Computed values

When the 96 O atoms in amorphous InGaZnO4 (cooled at 270 K/ps) (defect-free, quenched sample 5) is calculated with r2SCAN (remark: not checked against measurements; a learned potential made the glass), the mean initial-state O 1s binding-energy shift (of the 7 bonded to 2 In and 2 Zn, relative to the mean of all) is -0.12 eV, the mean initial-state O 1s binding-energy shift (of the 3 bonded to 3 In, relative to the mean of all) is -0.28 eV, the mean initial-state O 1s binding-energy shift (of the 3 bonded to 3 In and 1 Ga, relative to the mean of all) is 0.34 eV, the mean initial-state O 1s binding-energy shift (of the 3 bonded to 3 In and 1 Zn, relative to the mean of all) is -0.01 eV, the mean initial-state O 1s binding-energy shift (of the 9 bonded to 1 In and 2 Ga, relative to the mean of all) is 0.06 eV and the mean initial-state O 1s binding-energy shift (of the 5 bonded to 1 In, 2 Ga and 1 Zn, relative to the mean of all) is 0.39 eV.